BaZn2O3 (Immm) by WC => volume per atom 13.2 A^3/atom
InGa2P2Sb (Imm2), -0.75% uniaxial strain along [010] by DFT-r2SCAN => volume per atom 24.6 A^3/atom
MgZnY4O8 (F-43m) by r2SCAN+D3(BJ) => volume per atom 14.1 A^3/atom
Sn4HgSeTe4 (R3m) by HSE12 => volume per atom 31.4 A^3/atom